Within r²SCAN+rVV10, a surface Ru atom (bonded to 9 Ru, and to Cl of the adsorbate; level with the adsorbate-free surface's top heavy atom; one of 7 alike) beside the adsorbed product of the step MoOCl4 → MoOCl3* + Cl* on bare Ru(0001) (coverage 0.99 per nm²) (remark: the product may have lower forms) is found to have a shortest Ru–Ru bond length of 2.59 Å, an upper end of the Ru–Ru bond-length range of 2.75 Å and a Ru–Cl bond length to the adsorbate of 2.63 Å.